PtAgF₄ (Fmmm), Hg_Ag, 1 in 4; rMS-RPBEl (remark: doubtful: it includes the strain energy of another functional's geometry); substitutional energy -0.36 eV
AuCu₂Zn (Pmm2), In_Zn, 1 in 8; DFT-PBEsol; substitutional energy 0.47 eV
La2Ni4AuSb3 (P-4m2), Hg substituting for Au, 1 in 4; r2SCAN+rVV10; substitutional energy 0.33 eV
AuCu₃ (Pmmm), Li_Au, 1 in 8; DFT-HSE06; substitutional energy -0.24 eV
ordered GeS₀.₂₅Se₀.₇₅ (P2₁), Sb_Se (site 1 of 3), 1 in 12; r2SCAN+rVV10+SOC (remark: doubtful: it includes the strain energy of another functional's geometry); substitutional energy 1.63 eV
Pb₃Sn₃SSe₅ (P3m1), In_Sn (site 2 of 3), 1 in 12; DFT-r2SCAN (remark: doubtful); substitutional energy -0.05 eV
Na₅NpO₆ (C2/m), N_O (site 1 of 2), 1 in 18; SevenNet-0 (machine-learned potential); substitutional energy 4.66 eV
CuAlSSe (I2₁2₁2₁), Ga_Al, 1 in 8; DFT-HSE06 (remark: doubtful: it includes the strain energy of another functional's geometry); substitutional energy 0.86 eV